monoclinic Y₂LaSrS₄ (space group P2/m, monoclinic); DFT-r2SCAN; interband ε2 (0.5 eV) 35; interband ε2 (0.75 eV) 12; interband ε2 (1 eV) 4.2; interband ε2 (1.25 eV) 2.1; interband ε2 (1.5 eV) 1.5; interband ε2 (2 eV) 1.9
monoclinic Rh₂La₂Ge (space group C2/c, monoclinic); DFT-r2SCAN; interband ε2 (3 eV) 18; interband ε2 (5 eV) 8.7
hexagonal Ni₄Hf₃Si₂ (space group P6̄2m, hexagonal); DFT-r2SCAN; interband ε2 (0.5 eV) 33; interband ε2 (0.75 eV) 26; interband ε2 (1 eV) 25; interband ε2 (1.25 eV) 24; interband ε2 (1.5 eV) 25; interband ε2 (2 eV) 26
tetragonal Mo₃Nb₂ (space group P4/mmm, tetragonal); DFT-r2SCAN; interband ε2 (3 eV) 21; interband ε2 (5 eV) 21
monoclinic Y₆GeP₂S₃ (space group C2/m, monoclinic); DFT-r2SCAN; interband ε2 (0.5 eV) 3.7; interband ε2 (0.75 eV) 1.8; interband ε2 (1 eV) 2.1; interband ε2 (1.25 eV) 2.2; interband ε2 (1.5 eV) 3.0; interband ε2 (2 eV) 5.8
orthorhombic NiZr₂Sc (space group Cmcm, orthorhombic); DFT-r2SCAN; interband ε2 (0.5 eV) 72; interband ε2 (0.75 eV) 61; interband ε2 (1 eV) 38; interband ε2 (1.25 eV) 37; interband ε2 (1.5 eV) 35; interband ε2 (2 eV) 24
monoclinic Cu₂Pd₅La₄ (space group P2/m, monoclinic); DFT-r2SCAN; interband ε2 (0.5 eV) 61; interband ε2 (0.75 eV) 40; interband ε2 (1 eV) 28; interband ε2 (1.25 eV) 20; interband ε2 (1.5 eV) 16; interband ε2 (2 eV) 14
tetragonal Pt₂Y₂La (space group P4/mbm, tetragonal); DFT-r2SCAN; interband ε2 (0.5 eV) 101; interband ε2 (0.75 eV) 51; interband ε2 (1 eV) 32; interband ε2 (1.25 eV) 29; interband ε2 (1.5 eV) 25; interband ε2 (2 eV) 17